r²SCAN+rVV10 gives Fd-3m La2Zr2O7(110) with an Im-3m W(110) overlayer a minimum atom–atom distance between film and substrate of 1.89 Å and an interface dipole of 2.04 eV.

r²SCAN+rVV10 predicts that Pm-3m BaSnO3(100) with an I4/mcm Pt3Ge(101) overlayer has a minimum atom–atom distance between film and substrate of 1.87 Å and an interface dipole of 0.822 eV.

r²SCAN+rVV10 with HSE06 band edges predicts that Fm-3m CaF2(111) grown on P63/mmc GaSe(0001), coincidence cell 2 has a band offset VBM(CaF2) − VBM(GaSe) of -4.26 eV and a band offset CBM(CaF2) − CBM(GaSe) of 3.44 eV.

r²SCAN+rVV10 with HSE06 band edges gives Fm-3m NaCl(110) grown on Cmce BaSiN2(010) a band offset VBM(NaCl) − VBM(BaSiN2) of -4.09 eV and a band offset CBM(NaCl) − CBM(BaSiN2) of -1.54 eV.